Computed values

According to HSE06 on r²SCAN+rVV10 geometries, Pca2₁ ZrO2 with 6.25% Sc on cation sites, compensated by vacancies on 1.56% of O sites ((001) film, +2% biaxial strain, Zr30Sc2O63 SQS cell, homogeneous polarization switching with polar and spacer layers interchanged) (remark: not checked against measurements; the path passes a structure below both polar states; may be too low, as this method's own top may lie elsewhere) has a switching barrier of 8.2 meV per formula unit.
At the DFT-LDA level, polar orthorhombic (Pca21) Hf0.5Zr0.5O2 ((111) film at -3% biaxial strain, one quasi-random Hf16Zr16O64 cell, uniform polarization reversal with the polar and spacer layers swapping roles) (remark: not checked against measurements) shows a switching barrier of 32.1 meV per formula unit and a spontaneous polarization (half the charge switched along c) of 61.9 μC/cm².